According to RPBE//r²SCAN+rVV10, the etch step Br2(g) → Br (on a further Si) + Br (on a further Si), with the surface's Si-Si parted (the first reaction of Br2 near the Si-Si back bond of (*Si)SiF3; once the site has reacted with 2 F2) on Si(100)-2×1 with the dangling bond of every dimer atom saturated by one F (simulation cell of 1.18 nm²) (remark: not checked against measurements) has an energy of adsorption before reaction (negative = favourable) of 0.21 eV and an E_rxn (product minus isolated reactants) of -1.39 eV.